r2SCAN gives CoCr2Se4(1 1 0) surface (C2/m) (6.8 Å thick film) a net magnetic moment of 1.0 μB per atom.
PBEsol predicts that a (101) surface slab of Sc5Cu4Al (thickness ≈ 13 Å, indexed as {510} in the underlying cubic cell, Ag substituted for the outermost Cu) has a net magnetic moment of 0.0 μB per atom.
LDA predicts that NaReF6(0 0 1) surface (Fm-3m) (8.4 Å thick film) has a net magnetic moment of 0.2 μB per atom.
PBEsol gives InNiO3(1 0 0) surface (Pnma) (10.6 Å thick film) (remark: doubtful: two programs disagree under PBEsol) a net magnetic moment of 0.1 μB per atom.
PBEsol gives LiNbO3-type LiUO3(11-20) surface (5.4 Å thick film) a net magnetic moment of 0.2 μB per atom.
TM predicts that CoNi4(1 1 0) surface (I4/m) (11.6 Å thick film) has a net magnetic moment of 0.9 μB per atom.
HSE12s predicts that TiTaO4(0 1 0) surface (P21/c) (9.4 Å thick film) has a net magnetic moment of 0.2 μB per atom.
r2SCAN gives LaY2Fe4Ni5 (C2) a net magnetic moment of 0.9 μB per atom.